Computed values

| crystal | space group | case | functional | remark | result | experiment |
|---|---|---|---|---|---|---|
| SnSeO | P31 | - | PBEsol | - | directionally averaged hole effective mass (harmonic mean) 1.352 m_e; polycrystalline shear modulus in the Voigt-Reuss-Hill approximation 9.77 GPa; Young's modulus (Voigt–Reuss–Hill average) 25.25 GPa; single-crystal elastic constant C11 27.37 GPa; single-crystal elastic constant C12 14.55 GPa | - |
| BTe | No. 42 | +3.38% shear deformation between [010] and [100] | rev-vdW-DF2 | doubtful | directionally averaged hole effective mass (harmonic mean) 0.285 m_e | - |
| Ge₃Sn₂S₃Te₂ | No. 8 | - | r2SCAN | doubtful | directionally averaged hole effective mass (harmonic mean) 0.099 m_e | - |
| BeCd3Zn6S10 | Pm | - | OFR2 | - | directionally averaged hole effective mass (harmonic mean) 0.583 m_e | - |
| C₁₆H₁₆N₂Te₄ | No. 2 | - | HSE06+D3(BJ) | doubtful | directionally averaged hole effective mass (harmonic mean) 1.609 m_e | - |
| CHF₃ | No. 173 | at 3 gigapascals | HSE06+D3 | doubtful | directionally averaged hole effective mass (harmonic mean) 7.465 m_e | - |
| ScNa₂AsSe₂S₂ | No. 10 | same cell size and shape as Na₂ScSbSe₂S₂ | PBEsol | - | directionally averaged hole effective mass (harmonic mean) 0.365 m_e | - |
| C₈H₁₈As₂O₄ | No. 12 | at 1 gigapascals | rVV10 | doubtful | directionally averaged hole effective mass (harmonic mean) 3.184 m_e | - |
| C7H7ClO4 | P-1 | at 1 GPa | OFR2 | doubtful | directionally averaged hole effective mass (harmonic mean) 4.117 m_e | - |
| C₄H₁₀S | No. 1 | - | optB88-vdW | - | directionally averaged hole effective mass (harmonic mean) 4.258 m_e | - |
| Mo₃S₄Se₂ | No. 8 | at 2 gigapascals | rev-vdW-DF2 | - | directionally averaged hole effective mass (harmonic mean) 0.732 m_e | - |
| HfAsO4F | C2/m | - | PBEsol | doubtful | directionally averaged hole effective mass (harmonic mean) 3.723 m_e | - |
| Sn₅Ge₃O₈ | No. 99 | +1.5% biaxial strain parallel to (001) | rev-vdW-DF2 | doubtful: two programs disagree under rev-vdW-DF2 | directionally averaged hole effective mass (harmonic mean) 2.497 m_e | - |
| 3R-MoSe2 | R3m | +1% uniaxial strain along [0001] | HLE17 | - | directionally averaged hole effective mass (harmonic mean) 1.171 m_e | MoSe2 (phase not stated): hole mass 0.67 m_e (monolayer, spin-resolved, lighter of two spin-split valence bands) |
| GaAgSe₂O₈ | No. 12 | ε_[001] = +3.6%, uniaxial | HSE06 | doubtful: two programs disagree under PBEsol | directionally averaged hole effective mass (harmonic mean) 3.528 m_e | - |
| scheelite-type YVO4 | I41/a | +1.2% biaxial strain in the (100) plane | r2SCAN | - | directionally averaged hole effective mass (harmonic mean) 2.189 m_e; ΔE vs. the undeformed cell 2.115 meV/atom; mean in-plane stress σ∥ (positive = tensile) 2.592 GPa | - |
| carbon diselenide | No. 205 | at 3 gigapascals | LDA | - | directionally averaged hole effective mass (harmonic mean) 0.785 m_e | - |
| C₂₂H₁₂S₄ | No. 2 | - | rVV10 | doubtful: the cell isn't fully relaxed | directionally averaged hole effective mass (harmonic mean) 3.829 m_e | - |
| germanium(IV) bromide | No. 121 | - | HSE06+D3 | doubtful | directionally averaged hole effective mass (harmonic mean) 2.111 m_e | - |
| SnTiSe₄O₁₂ | No. 2 | - | PBEsol | - | directionally averaged hole effective mass (harmonic mean) 2.301 m_e | - |
| RhKSe₂ | No. 166 | ε_[0001] = -1%, uniaxial | r2SCAN | - | directionally averaged hole effective mass (harmonic mean) 1.228 m_e; ΔE vs. the undeformed cell 0.493 meV/atom; applied uniaxial stress (σ > 0 for tension) -0.594 GPa | - |
| In₄SiGeS₁₀ | No. 1 | - | PBEsol | - | directionally averaged hole effective mass (harmonic mean) 0.690 m_e | - |
| C7H8Te | P21 | - | N12 | - | directionally averaged hole effective mass (harmonic mean) 2.470 m_e | - |
| ZnCd₂Mg₂S₅ | No. 44 | - | PBEsol | - | directionally averaged hole effective mass (harmonic mean) 0.505 m_e; polycrystalline shear modulus in the Voigt-Reuss-Hill approximation 19.85 GPa; Young's modulus (Voigt–Reuss–Hill average) 53.90 GPa; median of the optical transition energies 6.114 eV; Poisson's ratio νH in the Hill approximation 0.358 | - |